Calculated properties

SCAN+rVV10 run on Hf2Ta2C3 (space group C2/m), (001) surface, 5.3 Å film finished: D(E) averaged from about 0.2 eV below to about 0.2 eV above E_F = 0.549 states/eV per atom
GGA-PBEsol run on BaCu4P2 (1 1 0) surface (space group #12), film 7.6 angstroms in thickness finished: surface energy = 0.96 J/m²
PET-OMat-S (machine-learned potential) run on Ba2Pd3AuSn4 (space group #115), neutral Sn vacancy defect (site 2 of 3), relative to the pure elements, supercell of 30 atoms finished: ΔE_f = 1.53 eV
MS0 run on SrSnS3 (space group #148) (remark: doubtful: it includes the strain energy of another functional's geometry) finished: formation energy from the elements = -1.15 eV atom⁻¹
r²SCAN run on Hf2Ta4NbC7 (space group #107) finished: D(E) averaged from about 0.4 eV below to about 0.4 eV above E_F = 0.279 states/eV per atom
M05 run on Cu4Ga3AlSe8 (space group P1), neutral Se vacancy (site 4 of 8), 32-atom cell finished: calculated width of the largest electronic gap close to E_F = 2.863 eV, calculated E_LUMO − E_HOMO = 2.863 eV
GGA-PBEsol run on Ba3CaFe2O9 (space group P-3m1), neutral Fe vacancy, 30-atom cell, from the pure elements finished: ΔE_f = 9.93 eV
mTASK run on Pb5CdSe3Te3 (space group P1), neutral Se-on-Te antisite (next to 1 Cd and 5 Pb), 24-atom cell finished: calculated width of the largest electronic gap close to E_F = 1.373 eV, calculated E_LUMO − E_HOMO = 1.373 eV